{"compound": "trimethylchlorosilane (TMCS) adsorbed on clean Mo(110)", "system": "coverage 0.89 per nm², intact", "method": "rev-vdW-DF2", "remark": "the same calculation in r2SCAN+rVV10 missed its lab check; at best metastable, as a reacted form is lower in r2SCAN+rVV10", "adsorption energy (negative if bound) [eV]": -0.69}
{"compound": "SiCl4 on fluorinated monoclinic HfO2(001) with F_br at 7.6 nm⁻²", "system": "coverage 0.95 per nm², intact", "method": "RPA+rSE@PBEsol//r²SCAN+rVV10", "remark": "not checked against measurements; one of several forms of this termination; the surface is metastable, as it has a lower form; at best metastable, as a reacted form is lower in r2SCAN+rVV10", "adsorption energy (negative if bound) [eV]": -0.55}
{"compound": "Ti(OMe)4 adsorbed on bare Si(100), with buckled dimers (p(2×2))", "system": "coverage 0.85 per nm², intact", "method": "r²SCAN+rVV10", "remark": "this method missed its lab check; counts from the monomer, though the vapour can be largely dimers", "adsorption energy (negative if bound) [eV]": -2.82}
{"compound": "Hacac/Ru(10-15)", "system": "Hacac: acetylacetone (enol)", "method": "rev-vdW-DF2", "remark": "this method missed its lab check", "adsorption energy (negative if bound) [eV]": -2.41, "formation energy (against CH4(g), H2O(g) and H2(g)) [eV]": 2.89}
{"compound": "CH2F2 adsorbed on amorphous SiO2 with 4.1 OH per nm²", "system": "coverage 0.69 per nm², intact", "method": "rev-vdW-DF2//r²SCAN+rVV10", "remark": "the same calculation in r2SCAN+rVV10 missed its lab check; one small patch, and a learned potential made the glass; the surface is metastable, as it has a lower form", "adsorption energy (negative if bound) [eV]": -0.46}
{"compound": "PF3 adsorbed on Rh(111) precovered with 2.0 CN per nm²", "system": "1.01 nm² cell", "method": "r²SCAN+rVV10//rev-vdW-DF2", "remark": "the same calculation in rev-vdW-DF2 missed its lab check on clean surfaces; the slab's lower magnetic state isn't used", "adsorption energy (negative if bound) [eV]": -2.26, "change in adsorption energy from the clean surface (positive if weaker) [eV]": 0.02}
{"compound": "AsCl3 on hydroxylated α-Al2O3(0001) with 15.3 bridging OH per nm²", "system": "coverage 0.73 per nm², intact", "method": "HSE06-D3//r²SCAN+rVV10", "remark": "not checked against measurements", "adsorption energy (negative if bound) [eV]": -0.95}
{"compound": "adsorbed GaCl3 on β-Si3N4(0001) with surface densities of 6.0 nm⁻² NH2 and 6.0 nm⁻² NH", "system": "coverage 0.67 per nm², intact", "method": "RPBE-D3//r²SCAN+rVV10", "remark": "not checked against measurements; counts from the monomer, though the vapour can be largely dimers", "adsorption energy (negative if bound) [eV]": -1.90}